Calculations on the etch step Cl2(g) → Cl (on a further Si) + Cl (on a further Si), with the surface's Si-Si and Si-Si parted (the first reaction of Cl2 near the Si-Si back bond of (*Si)SiCl3; once the site has reacted with 2 HCl) on Si(111), with one H on each top Si atom (1.15 nm² cell) with transition-state theory on RPBE//r2SCAN+rVV10 (remark: r2SCAN+rVV10 missed its lab check on barriers; another bond may react more easily) yield a log10 of the rate of crossing the barrier in s⁻¹ (from the gas at 1 Torr, per free site, 25 °C) of -15.7, a log10 of the rate of crossing the barrier in s⁻¹ (from the gas at 1 Torr, per free site, 250 °C) of -7.5 and a log10 of the rate of crossing the barrier in s⁻¹ (from the gas at 1 Torr, per free site, 600 °C) of -3.0.